compound & space group & system & functional & remark & result \\
\hline
monoclinic ZrO$_{2}$, space group P21/c, doped with ytterbium (6.25% of cation sites) and containing 1.56% compensating oxygen vacancies & - & cell and ions relaxed to zero stress, single Zr$_{30}$Yb$_{2}$O$_{63}$ SQS cell & DFT-r2SCAN & not checked against measurements & shortest cell edge in the pseudocubic setting 5.170 Å; pseudocubic lattice parameter b$_{pc}$, with a$_{pc}$ ≤ b$_{pc}$ ≤ c$_{pc}$ 5.235 Å; longest edge of the pseudocubic cell 5.339 Å \\
Si$_{3}$H$_{8}$* ⟶ SiH$_{3}$SiH$_{2}$SiH$_{2}$* + H* at the Si-terminated (011) facet of RhSi (MnP structure type, lattice constants b < a < c) & - & - & RPBE//rev-vdW-DF2 & it probably has a faster way to split; no saddle, as the path falls straight to the products; the reactant is unbound in this method, so this means little & peak energy of the proposed reaction pathway with respect to the adsorbed reactant 0.07 eV \\
dissociation of SiHBrI$_{2}$ into SiHI$_{2}$ and Br in the gas phase & - & - & CCSD(T)//ωB97X-D3(BJ) & not checked against measurements & ΔE$_{diss}$(0 K) 3.71 eV \\
electron-induced fragmentation of a free Zn(NH$_{2}$) molecule into a singly charged zinc cation, neutral NH$_{2}$ and 2 outgoing electrons & - & - & B2GP-PLYP-D3(BJ)//ωB97X-D3(BJ) & not checked against measurements & thermodynamic threshold (T = 0 K) 10.32 eV \\
Co + Kr system (two neutral atoms in free space) & - & lowest state found, referenced to the free atoms & scalar-relativistic CCSD(T) & not checked against measurements; less sure, as one determinant describes the pair poorly & interaction energy at a separation of 1.5 Å 12.56 eV; interaction energy at a separation of 1.8 Å 3.900 eV; interaction energy at a separation of 2.2 Å 1.151 eV \\
aqueous [CuF3(H2O)]⁻ & - & square planar, doublet & ωB97M-V/SMD//B3LYP-D4 with no outer waters & - & HOMO energy -10.341 eV; LUMO energy (may be a diffuse state) 0.241 eV; Gibbs energy of solvation in a continuum solvent -329.3 kJ mol⁻¹; dipole moment about the center of mass 9.52 D \\
underdense amorphous InGaZnO$_{4}$ of density 5.53 g/cm³ & - & Ga atom (bonded to 5 O at 1.85 to 2.23 Å), quenched sample no. 8, free of defects & r2SCAN with semicore states & such values missed their lab check; a learned potential made the glass & ⁷¹Ga quadrupole coupling C_Q (eQV_zz/h) -15.7 MHz \\
silylation channel of the gas-phase MoF$_{5}$ + Si$_{2}$H$_{6}$ reaction leading to Mo(SiH$_{3}$)F$_{4}$ + SiH$_{3}$F & - & - & PBE0-D3(BJ)//ωB97X-D3(BJ) & not checked against measurements & ΔH$_{rxn}$ at 298 K -50.6 kJ mol⁻¹ \\
Ir & Fm-3m & (501) slab, off-cut from (100), not reconstructed & DFT-PBEsol & not checked against measurements & surface energy σ 3.5 J m⁻² \\
gaseous SiEt(OMe)2 & - & name: ethyldimethoxosilicon & binary-encounter-Bethe (BEB) theory on Hartree-Fock orbitals with an ωB97M-V threshold & not checked against measurements & Maxwellian EII rate coefficient at kT_e = 2 eV 6e-16 m³/s; Maxwellian EII rate coefficient at kT_e = 3 eV 3.5e-15 m³/s; Maxwellian EII rate coefficient at kT_e = 5 eV 2.1e-14 m³/s; Maxwellian EII rate coefficient at kT_e = 10 eV 1.1e-13 m³/s \\
Ba$_{5}$Sn$_{3}$ & I4/mcm & after r2SCAN structural relaxation & DFT-PBEsol & - & ballistic conductance per unit area across the (001) plane 0.0358 ×10¹⁵ S/m²; ballistic conductance per unit area across the (100) plane 0.0798 ×10¹⁵ S/m²; ballistic conductance per unit area across the (110) plane 0.0822 ×10¹⁵ S/m²; ballistic conductance per unit area across the (101) plane 0.0751 ×10¹⁵ S/m²; ballistic conductance per unit area across the (111) plane 0.0789 ×10¹⁵ S/m² \\
4H-SiC & P6$_{3}$mc & Cl incorporated on the C sublattice, 4H polytype, charge +2, spin 1/2, on the hexagonal site of C, about Cs symmetry, nucleus: Si with 4 C at 1.89 to 1.91 Å and 1 Si at 2.63 Å, 2.63 Å from the atom with the most spin & DD-PBE0 on HSE06 geometries & rough, as it's sensitive to the k-mesh; the isotropic part lacks core polarization & ²⁹Si a$_{iso}$ -1.15 MHz; ²⁹Si dipolar hyperfine coupling T (A∥ = a$_{iso}$ + 2T) -1.29 MHz \\
charge-compensated Al/Gd co-doped polar orthorhombic HfO$_{2}$ (Pca2_1) with Al on 3.12% and Gd on 3.12% of cation sites and vacancies on 1.56% of O sites & - & cell and ions relaxed to zero stress, single Hf$_{30}$AlGdO$_{63}$ SQS cell & DFT (LDA) & not checked against measurements & lattice parameter a 5.187 Å; unit-cell edge b 4.989 Å; c 5.018 Å \\
surface dissociation step CH$_{3}$CH$_{2}$CH$_{2}$* + * → CH$_{3}$CHCH$_{2}$* + H* on Co/Si-terminated CoSi(100) & - & - & optB88-vdW//rev-vdW-DF2 & the same calculation in rev-vdW-DF2 missed its lab check & activation energy from the adsorbed reactant 0.77 eV \\
surface step AlH$_{3}$Br* + TaBr$_{4}$* → TaHBr$_{4}$* + AlH$_{2}$Br* on the aluminum-terminated (110) face of Al$_{3}$Ta & - & - & harmonic transition-state theory on optB88-vdW//rev-vdW-DF2 & the same calculation in rev-vdW-DF2 missed its lab check on barriers & log10 k$_{fwd}$ (s⁻¹ per site, unit coverages) at 200 °C 3.2; log10 k$_{fwd}$ (s⁻¹ per site, unit coverages) at 300 °C 5.0; log10 k$_{fwd}$ (s⁻¹ per site, unit coverages) at 400 °C 6.2; base-10 logarithm of the per-site reverse rate constant in s⁻¹ at 300 °C and unit coverages 6.0 \\
tetragonal HfO$_{2}$:La,Nb (P42/nmc, 3.12% La and 3.12% Nb relative to all cations) & - & cell and ions relaxed to zero stress, single Hf$_{30}$LaNbO$_{64}$ SQS cell & DFT-HSE06 & not checked against measurements; the tetragonal cell is distorted, and is tetragonal only on average & calculated bandgap energy (counting any defect levels) 4.8 eV \\